H2O/Rh(211); RPBE//rev-vdW-DF2 (remark: the same calculation in rev-vdW-DF2 missed its lab check on binding energies); harmonic free energy of adsorption at 10 Pa and 200 °C: 0.80 eV; harmonic free energy of adsorption at 10 Pa and 300 °C: 1.00 eV; harmonic free energy of adsorption at 10 Pa and 400 °C: 1.20 eV
SiCl(CH3)3 adsorbed on Mo(110); r2SCAN+rVV10//rev-vdW-DF2 (remark: the same calculation in rev-vdW-DF2 missed its lab check on binding energies); harmonic free energy of adsorption at 10 Pa and 200 °C: 0.39 eV; harmonic free energy of adsorption at 10 Pa and 300 °C: 0.62 eV; harmonic free energy of adsorption at 10 Pa and 400 °C: 0.86 eV